DFT results

- unpassivated, adsorbate-free p(2x2) Si<sub>0.5</sub>Ge<sub>0.5</sub>(100) with buckled surface dimers, reaction Si2H6 → SiH3* + SiH3*, slab cell with a surface area of 1.22 nm²: r2SCAN+rVV10 (remark: one random arrangement of the alloy) d<sub>TS</sub>(Si–Ge) of the bond formed in the reaction 2.56 angstrom, Si-Si separation at the saddle point (bond formed in the reaction) 2.45 angstrom, Si-Si distance at the transition state, for a bond that the reaction breaks 2.54 angstrom, lower bound for the imaginary normal-mode frequency of the first-order saddle point 139 cm-1
- clean strained-Ge (001) surface (2×1, +1.5% in-plane strain), reaction Si2H6(g) → SiH3* + SiH3* (dissociative adsorption; the two halves go to facing atoms of two dimer rows) at whichever two nearby dimer atoms give the lowest path (bare Ge and bare Ge), lateral cell area of 2.64 nm²: r2SCAN+rVV10 TS bond distance Si-Ge, shorter of the two bonds formed in the reaction 2.55 angstrom, TS bond distance Si-Ge, longer of the two bonds formed in the reaction 3.05 angstrom, TS bond length of the Si–Si bond that is cleaved 2.61 angstrom, lower bound on the size of the imaginary frequency along the reaction coordinate at the TS 92 cm-1